{"compound": "bare Ag(111) surface", "system": "ordered monolayer of the thiol C6H5F9S (R-SH → RS* + ½ H2, R = 1H,1H,2H,2H-perfluorohexyl), 1-molecule cell, 3.47 molecules/nm²", "method": "rev-vdW-DF2", "remark": "this kind of calculation missed its lab check; without the metal adatoms that real thiolates bind", "SAM thickness (uncoated surface's top atom to molecules' top atom, H atoms excluded) [Å]": 9.2}
{"compound": "bare Cu(100) surface", "system": "ordered monolayer of the thiol C12H23F3S (R-SH → RS* + ½ H2, R = 12,12,12-trifluorododecyl), 1-molecule cell, 3.94 molecules/nm²", "method": "rev-vdW-DF2", "remark": "this kind of calculation missed its lab check; without the metal adatoms that real thiolates bind", "SAM thickness (uncoated surface's top atom to molecules' top atom, H atoms excluded) [Å]": 13.8}
{"compound": "bare anatase TiO2(101)", "system": "ordered monolayer of the sulfonic acid C4H10O3S (R-SO3H → RSO3* + H*, R = butyl, H* on a surface anion), 5.17 molecules per nm², 2 per cell", "method": "rev-vdW-DF2", "remark": "this kind of calculation missed its lab check", "SAM thickness (uncoated surface's top atom to molecules' top atom, H atoms excluded) [Å]": 7.5}
{"compound": "bare W(110) surface", "system": "ordered monolayer of the alkyne C6H10 (R-C≡CH → RCC* + ½ H2, R = butyl), 1-molecule cell, 4.72 molecules/nm²", "method": "rev-vdW-DF2", "remark": "this kind of calculation missed its lab check", "SAM thickness (uncoated surface's top atom to molecules' top atom, H atoms excluded) [Å]": 6.0}
{"compound": "bare Ru(0001) surface", "system": "ordered monolayer of the phosphonic acid C11H25O3P (R-PO(OH)2 → RPO3H* + ½ H2, R = undecyl), 1-molecule cell, 3.17 molecules/nm²", "method": "rev-vdW-DF2", "remark": "this kind of calculation missed its lab check", "SAM thickness (uncoated surface's top atom to molecules' top atom, H atoms excluded) [Å]": 11.1}
{"compound": "bare Mo(110) surface", "system": "ordered monolayer of the amine C8H19N (R-NH2 → RNH2*, R = octyl), 2-molecule cell, 4.09 molecules/nm²", "method": "rev-vdW-DF2", "remark": "this kind of calculation missed its lab check", "SAM thickness (uncoated surface's top atom to molecules' top atom, H atoms excluded) [Å]": 9.3}
{"compound": "pristine (111) face of Cu₂O", "system": "ordered monolayer of C6H6O (R-OH → RO* + H*, R = phenyl, H* on a surface anion), 3-molecule cell, 4.84 molecules/nm²", "method": "rev-vdW-DF2", "remark": "this kind of calculation missed its lab check; a non-stoichiometric surface may be more stable; not every molecule is bonded to the surface; protons moved, so the layer isn't quite the equation's product; includes a rearrangement of the surface", "SAM thickness (uncoated surface's top atom to molecules' top atom, H atoms excluded) [Å]": 4.7}
{"compound": "clean alpha-Al₂O₃ (0001)", "system": "ordered monolayer of the carboxylic acid C3H6O2 (R-COOH → RCOO* + H*, R = ethyl, H* on a surface anion), 2-molecule cell, 3.41 molecules/nm²", "method": "rev-vdW-DF2", "remark": "this kind of calculation missed its lab check; a surface atom has sunk, which raises the work function, and another form may be as low", "SAM thickness (uncoated surface's top atom to molecules' top atom, H atoms excluded) [Å]": 4.8}
{"compound": "α-SiO₂(0001) (quartz) bearing 9.7 geminal Si-OH groups per nm²", "system": "ordered monolayer of the aminosilane C16H21NSi (O-H* + R-SiMe2(NMe2) → O-SiMe2R* + HNMe2, R = biphenyl-4-yl), 2-molecule cell, 1.95 molecules/nm²", "method": "rev-vdW-DF2", "remark": "this kind of calculation missed its lab check", "SAM thickness (uncoated surface's top atom to molecules' top atom, H atoms excluded) [Å]": 6.3}
{"compound": "pristine m-HfO₂(-111)", "system": "ordered monolayer of the thiol C18H38S (R-SH → RS* + H*, R = octadecyl, H* on a surface anion), 2-molecule cell, 4.58 molecules/nm²", "method": "rev-vdW-DF2", "remark": "this kind of calculation missed its lab check; protons moved, so the layer isn't quite the equation's product", "SAM thickness (uncoated surface's top atom to molecules' top atom, H atoms excluded) [Å]": 18.9}
{"compound": "bare Au(111) surface", "system": "ordered monolayer of the thiol C6HF5S (R-SH → RS* + ½ H2, R = pentafluorophenyl), 2-molecule cell, 3.43 molecules/nm²", "method": "rev-vdW-DF2", "remark": "this kind of calculation missed its lab check; without the metal adatoms that real thiolates bind; without the herringbone reconstruction", "SAM thickness (uncoated surface's top atom to molecules' top atom, H atoms excluded) [Å]": 6.4}
{"compound": "bare Rh(111) surface", "system": "ordered monolayer of the thiol C8H18S (R-SH → RS* + ½ H2, R = octyl), 2-molecule cell, 4.6 molecules/nm²", "method": "rev-vdW-DF2", "remark": "this kind of calculation missed its lab check", "SAM thickness (uncoated surface's top atom to molecules' top atom, H atoms excluded) [Å]": 10.1}
{"compound": "pristine (100) face of TiN", "system": "ordered monolayer of the carboxylic acid C13H10O2 (R-COOH → RCOO* + ½ H2, R = biphenyl-4-yl), 2-molecule cell, 3.2 molecules/nm²", "method": "rev-vdW-DF2", "remark": "this kind of calculation missed its lab check", "SAM thickness (uncoated surface's top atom to molecules' top atom, H atoms excluded) [Å]": 8.7}
{"compound": "pristine m-WO₃(001)", "system": "ordered monolayer of the carboxylic acid C12H24O3 (R-COOH → RCOO* + H*, R = 11-hydroxyundecyl, H* on a surface anion), 1-molecule cell, 1.84 molecules/nm²", "method": "rev-vdW-DF2", "remark": "this kind of calculation missed its lab check; protons moved, so the layer isn't quite the equation's product", "SAM thickness (uncoated surface's top atom to molecules' top atom, H atoms excluded) [Å]": 5.8}
{"compound": "bare Co(0001)", "system": "ordered monolayer of the amine C6H7N (R-NH2 → RNH2*, R = phenyl), 3.17 molecules per nm², 1 per cell", "method": "rev-vdW-DF2", "remark": "this kind of calculation missed its lab check", "SAM thickness (uncoated surface's top atom to molecules' top atom, H atoms excluded) [Å]": 4.9}
{"compound": "bare monoclinic ZrO2(-111)", "system": "ordered monolayer of the phosphonic acid C4H11O3P (R-PO(OH)2 → RPO3H* + H*, R = butyl, H* on a surface anion), 2.25 molecules per nm², 1 per cell", "method": "rev-vdW-DF2", "remark": "this kind of calculation missed its lab check; protons moved, so the layer isn't quite the equation's product", "SAM thickness (uncoated surface's top atom to molecules' top atom, H atoms excluded) [Å]": 3.5}
{"compound": "pristine (10-10) face of GaN", "system": "ordered monolayer of the thiol C18H38S (R-SH → RS* + H*, R = octadecyl, H* on a surface anion), 2-molecule cell, 4.06 molecules/nm²", "method": "rev-vdW-DF2", "remark": "this kind of calculation missed its lab check", "SAM thickness (uncoated surface's top atom to molecules' top atom, H atoms excluded) [Å]": 18.1}
{"compound": "bare Pt(111)", "system": "ordered monolayer of the thiol C4H10S (R-SH → RS* + ½ H2, R = butyl), 5 molecules per nm², 1 per cell", "method": "rev-vdW-DF2", "remark": "this kind of calculation missed its lab check", "SAM thickness (uncoated surface's top atom to molecules' top atom, H atoms excluded) [Å]": 6.4}
{"compound": "bare Ta(110) surface", "system": "ordered monolayer of the thiol C10H5F17S (R-SH → RS* + ½ H2, R = 1H,1H,2H,2H-perfluorodecyl), 2-molecule cell, 3.72 molecules/nm²", "method": "rev-vdW-DF2", "remark": "this kind of calculation missed its lab check", "SAM thickness (uncoated surface's top atom to molecules' top atom, H atoms excluded) [Å]": 15.1}